First-principles data

crystal & space group & case & theory & remark & result & expt. \\
\hline
diamond cubic Si & - & Mo$_\text{Si}$, spin state with total moment 2 μB for defect charge 0 and 1 μB for defect charge -1 & HSE & - & (0/-) charge transition level above the VBM 1.11 eV; (0/-) charge transition level below the CBM 0.03 eV & Si (Fd-3m): defect level above the valence band = 0.3 eV (for Mo, acceptor) \\
cubic Y$_{2}$O$_{3}$ & - & Ge$_\text{i}$ migration, path: the lowest for long-range travel, charge 0 & r²SCAN & a rival form or path lies close; not checked against measurements & migration energy E$_{m}$ at ΔV/V$_{0}$ = -1.5% (hydrostatic) 0.851 eV; migration energy E$_{m}$ at ΔV/V$_{0}$ = +1.5% (hydrostatic) 0.814 eV; migration energy at -2% biaxial strain in the (001) plane for the most favorable orientation 0.761 eV; E$_{m}$ under [110] uniaxial stress at -1% strain (most favourable orientation) 0.819 eV; E$_{m}$ under [110] uniaxial stress at +1% strain (most favourable orientation) 0.825 eV & - \\
amorphous In-Ga oxide (In:Ga = 3:1) & - & O atom (bonded to 4 In; 3.05 Å from the defect) at interstitial H (charge -1; as a hydroxyl; nearest metals In at 2.6 Å, In at 2.8 Å, In at 2.8 Å, In at 2.9 Å and Ga at 3.0 Å) & LAK on r2SCAN geometries & such values missed their lab check; a learned potential made the glass; the structure isn't a minimum in HSE06; it may ionize in a larger cell; metals trap two of the electrons, and in HSE06 such forms are almost never as stable as charge +1; includes a lasting rearrangement of the glass & oxygen-17 quadrupolar coupling C_Q 2.76 MHz & - \\
bare monoclinic HfO2(-111) & - & surface Hf atom (bonded to 6 O, and to S of the adsorbate; 1.3 Å below the adsorbate-free surface's top heavy atom) beside reacted H2S (split into SH (on Hf) and H (on O)), coverage 0.76 per nm² & r2SCAN ΔSCF on r2SCAN+rVV10 geometries & its lab check passed, but had no case like this; its calibration, in a metal, may not carry over; other products may be lower; less sure for a transition metal in a compound & BE(Hf 4f7/2) relative to E$_{vac}$ of the surface prior to adsorption (single-line experimental calibration) 21.46 eV & - \\
Heusler LiIrGa$_{2}$ & - & - & r²SCAN & not checked against measurements & G/A (ballistic) across (001) 0.916 ×10¹⁵ S/m²; G/A (ballistic) across (110) 0.896 ×10¹⁵ S/m²; G/A (ballistic) across (111) 0.903 ×10¹⁵ S/m²; average Sharvin conductance per unit area over all plane orientations 0.906 ×10¹⁵ S/m² & - \\
the gas-phase dissociative electron attachment e⁻ + V(O)H2 → V(O)H⁻ + H & - & - & r2SCAN-D4//ωB97X-D3(BJ) & not checked against measurements & 0 K thermochemical threshold energy 1.23 eV & - \\
O at the Σ9 (221)[1-10] symmetric tilt grain boundary in fcc Cu & - & one solute atom per 0.77 nm² & RPBE & the same calculation in r2SCAN missed its lab check & minimum segregation energy over all sites, relative to an interstitial site in bulk Cu (negative if bound) -0.76 eV & - \\
Sr$_{3}$Hg$_{2}$ & P4/mbm & after r2SCAN structural relaxation & LAK & a lower, magnetic state may exist & (ρ₀λ)_a, constant mean free path 26.7 ×10⁻¹⁶ Ω m²; product of bulk resistivity and electron mean free path for current along c, with constant mean free path 17.5 ×10⁻¹⁶ Ω m²; ρλ product (constant mean free path, from the direction-averaged conductivity) 22.7 ×10⁻¹⁶ Ω m² & - \\